Computed values

We ran MACE-MPA-0 (machine-learned potential) on Z-phase CrNNb(101) (8.3 Å thin film) and found that its specific surface energy is 2.65 J/m².

When a neutral Rb-on-Cs antisite in CsRb2MgBr5 (space group Immm) (36-atom cell, from the pure elements) is calculated with DFT (r2SCAN), the formation enthalpy is 0.26 eV.

When Ti_{Ir} in Ir₃Mo (space group P6₃/mmc, hexagonal) (site fraction 1/18) is calculated with SOGGA, the DOS within ~0.4 eV of EF is 0.694 states/eV per atom.

We ran DFT-LDA on ScCu2Si2 (space group I4/mmm) and found that its DOS within ~0.4 eV of EF is 0.252 states/eV per atom.

When In5GaAs2Sb4 (space group C2) is calculated with DFT (PBEsol), the E_f is -0.10 eV/atom.

When Zr3Zn2O (space group P4132) is calculated with DFT (PBEsol), the DOS within ~0.4 eV of EF is 0.731 states/eV per atom, the Voigt–Reuss–Hill shear modulus is 75.68 GPa, the VRH Young's modulus is 192.6 GPa, the elastic stiffness coefficient c11 is 242.4 GPa, the elastic stiffness coefficient c12 is 90.36 GPa and the elastic stiffness coefficient c44 is 75.44 GPa.

We ran hybrid DFT (HSE06) on Sc₇Y₃(100) (space group C2/m, monoclinic) (8.3 Å thin film) and found that its calculated band gap is 0.00 eV.

When Pb₂Pd(100) (space group I4/mcm, tetragonal) (13.8 Å thin film) is calculated with rev-vdW-DF2, the vacuum work function is 3.87 eV.

When ordered Hf₀.₅Zr₀.₅Se₂I₂ (space group P1, triclinic) is calculated with rev-vdW-DF2, the mh* (harmonic average over directions) is 0.904 m₀ and the energy relative to the composition-weighted average of ZrSe₂I₂ and HfSe₂I₂ in their P1̄ forms is 0.094 meV/atom.

When the (100) surface of Sc2InN3 (space group Pmmn) (9.6 Å film) is calculated with HSE12, the EA is 3.31 eV.

When Ga₂O₇V₂(010) (space group C2/m, monoclinic) (4.3 Å thin film) is calculated with DFT (PBEsol), the largest atomic spin magnetic moment is 0.644 Bohr magnetons.

When a neutral C vacancy in ScFeCo2C (space group P4/mmm) (30-atom cell, from the pure elements) is calculated with PET-OMat-S (machine-learned potential), the formation enthalpy is 1.28 eV.

When Pb_{Al} (11-fold site) in Al₅MgPt (space group P4/mmm, tetragonal) (site fraction 1/20) is calculated with DFT (r2SCAN), the lattice parameter along the a axis is 4.250 Å, the c-axis lattice parameter is 6.882 Å, the doped-site bond distance d_avg, averaged over the 11 nearest neighbours is 2.985 Å and the relative change in volume per atom is 2.878 %.

We ran PET-OMAD-S (machine-learned potential) on a neutral Pt vacancy (site 2 of 3) in Ca2Pt4Ga3Al (space group P-4m2) (30-atom cell, from the pure elements) and found that its formation enthalpy is 1.93 eV.

When Ca₃LaMg₄(110) (space group P4/mmm, tetragonal) (5.5 Å thin film) is calculated with r2SCAN+SOC, the vacuum work function is 3.04 eV.

When a (110)-oriented surface of Rb₂SiF₆ (rubidium hexafluorosilicate) (space group Fm3̄m, cubic) (11.9 Å thin film) is calculated with HSE06@PBE, the calculated minimum vertical band gap is 8.714 eV.

When BaGe₂Rh₂ (space group I4/mmm, tetragonal) is calculated with DFT-LDA (remark: doubtful: it includes the strain energy of another functional's geometry), the E_f is -0.76 eV/atom.

We ran MACE-MPA-0 (machine-learned potential) on ordered Ta₀.₇₅Nb₀.₂₅P₂ (space group P1, triclinic) and found that its E_f is -0.64 eV/atom.

We ran hybrid DFT (HSE06) on Fe_{Cr} in CrHf₂N₄Ti (space group I4̄m2, tetragonal) (site fraction 1/4) (remark: doubtful: it includes the strain energy of another functional's geometry) and found that its substitution energy E_sub is 0.20 eV.

When Ba_{Sr} (8-fold site) in beta-strontium orthosilicate (space group P2₁/c, monoclinic) (site fraction 1/8) is calculated with SevenNet-l3i5 (machine-learned potential), the substitution energy E_sub is 0.48 eV.

When Cu_{Au} in Au₂Ba₅Ga (space group Fmmm, orthorhombic) (site fraction 1/8) is calculated with BEEF-vdW, the DOS within ~0.4 eV of EF is 1.044 states/eV per atom.

When W_{Mg} (6-fold site) in Mg₃Nb₆O₁₁ (space group P3̄m1, trigonal) (site fraction 1/6) is calculated with DFT (r2SCAN), the lattice parameter along the a axis is 6.096 Å, the c-axis lattice parameter is 7.364 Å, the doped-site bond distance d_avg, averaged over the 6 nearest neighbours is 2.102 Å and the relative change in volume per atom is 0.168 %.

When AlCo₂Si₂ (space group C2/m, monoclinic) is calculated with PBEsol+DMFT, the max. long-lived d moment (PM state) is 0.040 Bohr magnetons, the max. d-shell μ_inst is 1.284 Bohr magnetons and the QP mass enhancement is 1.185.

When Au_{Ag} in AgGa₂PtSr (space group Cmme, orthorhombic) (site fraction 1/6) is calculated with DFT (PBEsol), the DOS within ~0.4 eV of EF is 0.517 states/eV per atom.

We ran DFT (PBEsol) on Ir₈Rh(100) (space group I4/mmm, tetragonal) (16.2 Å thin film) and found that its calculated band gap is 0.00 eV.

When neutral V_{Sb} (site 2 of 2) in Au₄In₃Sb₂Sn₃ (space group Cm, monoclinic) (supercell of 36 atoms) is calculated with DFT (PBEsol), the mean outward relaxation of the nearest neighbours around the defect is 0.113 Å and the largest atomic shift in the host crystal is 0.278 Å.

When AgPd₂Sr₂(100) (space group P4/mbm, tetragonal) (11.1 Å thin film) is calculated with hybrid DFT (HSE06) (remark: doubtful: it includes the strain energy of another functional's geometry), the specific surface energy is 0.67 J/m².

When AgAu₃Zn₈Zr₄ (space group Imm2, orthorhombic) is calculated with SG4 (remark: doubtful: it includes the strain energy of another functional's geometry), the energy relative to the composition-weighted average of ZrAuZn₂ and ZrAgZn₂ in their Cmcm forms is 1.046 meV/atom.

We ran DFT (PBEsol) on GeTiV(001) (space group P4/nmm, tetragonal) (14.0 Å thin film) and found that its specific surface energy is 2.15 J/m².

When Cu₃Pt₄ (space group R3, rhombohedral) is calculated with DFT (r2SCAN), the lattice parameter along the a axis is 7.132 Å and the c-axis lattice parameter is 6.596 Å.

We ran DFT-LDA on neutral Hᵢ in ordered CdS₀.₂₅Se₀.₇₅ (space group C2/m, monoclinic) (supercell of 32 atoms) and found that its DOS within ~0.4 eV of EF is 0.091 states/eV per atom.

We ran vdW-DF3-opt1 on Fe_{Ir} in HfIrRhSn (space group I4̄m2, tetragonal) (x_Fe = 20%) (remark: doubtful: the average over energy may be far from the value at the Fermi level itself, and can even change the other way) and found that its DOS within ~0.4 eV of EF is 0.401 states/eV per atom.